Simulation summary

[r2SCAN+rVV10] Q³ α-cristobalite SiO₂(101) surface (4.9 SiOH nm⁻²), loss peak (mostly the O-H stretch of weakly hydrogen-bonded OH bonded to Si; the lower in wavenumber of 2 such) in the infrared difference spectrum (after less before, reacting groups only, field normal to the surface, 20 cm-1 line width) of the step O-H* + Hf(MeCp)2Me(OMe) → O-Hf(MeCp)Me(OMe)* + MeCpH, A_cell = 1.6 nm² (remark: not checked against measurements; the product may have lower forms): infrared intensity lost (per cell, as that of one line of the same height) = 18 km/mol